First-principles data

Crystal  Symmetry  Theory  Result
Mg5PtAg4  P4/mmm  r²SCAN  resistivity times mean free path along worst axis 12.1 ×10⁻¹⁶ Ω m²
iron cobalt silicide Fe2CoSi  P4mm, #99  r²SCAN  resistivity times mean free path along worst axis 272 ×10⁻¹⁶ Ω m²
Ca2Ni4SnSb3  P-4m2  r²SCAN  resistivity times mean free path along worst axis 19.5 ×10⁻¹⁶ Ω m²
intermetallic Mg5TiPd6  Cmmm, #65  r²SCAN  resistivity times mean free path along worst axis 21.5 ×10⁻¹⁶ Ω m²
Fe2P3Se  Pm, #6  r²SCAN  resistivity times mean free path along worst axis 114 ×10⁻¹⁶ Ω m²; spin polarisation of current 7 %
intermetallic Pd4Zn8In  Pmm2, #25  r²SCAN  resistivity times mean free path along worst axis 21.7 ×10⁻¹⁶ Ω m²
Sc8P3NS4  R-3m, #166  r²SCAN  resistivity times mean free path along worst axis 23.6 ×10⁻¹⁶ Ω m²
calcium platinum copper arsenide Ca3Pt3CuAs4  Pmmm, #47  r²SCAN  resistivity times mean free path along worst axis 32.9 ×10⁻¹⁶ Ω m²